1. trigonal Al2SbTe (space group P-3m1): HSE06 calculated minimum direct band gap 1.22 eV, calculated band gap with SOC 1.01 eV